Simulation summary

In2Ge2O7 (P2_1/c) by DFT (r2SCAN) -> magnetic moment 0.00 Bohr magnetons per atom
YMn2Si2 (I4/mmm) by DFT (r2SCAN) -> magnetic moment 0.00 Bohr magnetons per atom
MgCdSn2P4 (I-4) by a photodiode's simulation (drift-diffusion, with HSE06's gap and AMSET on r2SCAN's bands) -> photodiode f_3dB 24.69 GHz, bandwidth-efficiency product (BEP) 24.69 GHz, photocurrent density at saturation 2955.4 A/cm², QE at 213 nm 100 %
AgZn2BO4 (Pmn2_1), (010) face by DFT (r2SCAN) -> surface energy γ 0.57 J m-2
Ti2CN (Imma) by DFT (PBEsol) -> bulk elastic modulus 286 GPa
AlAsO3 (R-3) by r2SCAN+rVV10, without spin-orbit coupling, over all directions -> CBM effective mass 1.47 m0
BaSr2O3 (P-3m1) by PBE0 -> calculated energy gap 4.90 eV
BaLa4Ag5 (P4/mmm) by DFT (r2SCAN) -> volume per atom 28.9 Å3/atom
ordered AlSb0.5P0.5 (I-42d), temperature: 300, mass of: P, mass: 121.8 by Boltzmann equation in r2SCAN, with P's mass set to 121.8 -> share of κ_lat due to interband phonon tunnelling at 300 K (r2SCAN, Boltzmann equation, mass substitution on one element) 0.32 %, 4-phonon to total scattering rate ratio τ_4ph⁻¹/τ_tot⁻¹ for heat-carrying modes with one element's mass rescaled (phonon BTE, r2SCAN, 300 K) 24.8 %, κ-weighted median phonon MFP at 300 K with mass substitution on one element (Boltzmann transport, r2SCAN meta-GGA) 251.8 nm, a-axis lattice thermal conductivity κ_lat at 300 K with mass substitution on one element (r2SCAN, phonon BTE) 66.55 W m⁻¹ K⁻¹, κl,b (300 K, BTE, r2SCAN, mass substitution on one element) 66.55 W m⁻¹ K⁻¹, phonon thermal conductivity in the c direction at 300 K from the BTE with r2SCAN force constants and one element assigned a different mass 58.86 W m⁻¹ K⁻¹
Pb(HCO2)2 (P2_12_12_1) by hybrid DFT (HSE06) -> calculated lowest direct bandgap 5.23 eV, calculated electronic band gap Eg with SOC included 4.71 eV
H-phase Ti2AlC by DFT (r2SCAN) -> Fermi velocity (RMS average) 5.18 10⁵ m/s, plasma energy along the a direction 4.57 eV, ħω_p,b 4.57 eV, plasma frequency ωp along c 2.23 eV
Zr2C (R-3m) by phonons alone in r2SCAN, at 300 K -> electron λ_mfp (300 K, r2SCAN, any SOC correction applied) 6.4 nm, phonon contribution to the electrical resistivity at 300 K at the r2SCAN level, with any spin-orbit coupling (SOC) correction included 25.39 μΩ cm
Sr2Ca(BO3)2 (C2/c) by DFT (r2SCAN) -> density 3.88 g cm⁻³, energy relative to competing phases 2 meV atom⁻¹, cohesive energy per atom 6.30 eV per atom
BaTi4O9 (P4/n) by hybrid DFT (HSE06) -> calculated energy gap 4.84 eV; vs measured: BaTi4O9 (Pmmn): band gap 3.7 eV
LiPrIn2 (Cmcm) by r2SCAN+rVV10, with independent particles -> imaginary refractive index k of the film at 193 nm 1.91, film RI at 193 nm 0.81, thickness for OD 3 at 193 nm 60 nm
Ta3Al (Cmcm), (110) surface by DFT (r2SCAN) -> work function Φ 4.16 eV
Mg3TeSe2 (Cmc2_1), (110) face by DFT (r2SCAN) -> ionization potential 6.41 eV
PdPt4 (Immm) by DFT (r2SCAN) -> formation enthalpy -0.02 eV per atom
Sc2GeTe4 (R-3m), temperature: 300 by r2SCAN+rVV10 -> phonon thermal conductivity κph in the direction where it is highest, from the Boltzmann equation with r2SCAN at 300 K 2.56 W m⁻¹ K⁻¹, isotropic average of the lattice thermal conductivity tensor at 300 K without isotopic disorder (phonon Boltzmann equation, r2SCAN meta-GGA) 1.98 W m⁻¹ K⁻¹, 4ph scattering rate Γ_4ph normalised by the total rate for heat-carrying modes at 300 K (BTE with r2SCAN force constants) 15.0 %, Λ50 at 300 K (phonon BTE, r2SCAN) 23.3 nm, a-axis lattice thermal conductivity at 300 K (r2SCAN, phonon BTE) 2.56 W m⁻¹ K⁻¹, lattice contribution to the thermal conductivity along b at 300 K (Boltzmann transport, r2SCAN meta-GGA) 2.56 W m⁻¹ K⁻¹
SiC2N6H12F6 (C2/m) by the Bethe-Salpeter equation for an X-ray absorption spectrum (on r2SCAN's bands) (remark: at one of F's 2 sites) -> Bethe–Salpeter F 1s photoabsorption cross section at the lowest-energy peak 1.68 Mb
Sc2RuAg3 (P4/mmm) by DFT (r2SCAN) -> magnetic moment 0.00 Bohr magnetons per atom
ordered Cd0.8Zn0.2S (R3m), (11-23) face by r2SCAN+rVV10 (remark: may be polar) -> surface energy γ 0.68 J m-2
Th5Sc3 (Cmmm) by DFT (r2SCAN) -> formation enthalpy 0.06 eV per atom
ScAsTe (Pnma) by r2SCAN+rVV10 -> bulk elastic modulus 77 GPa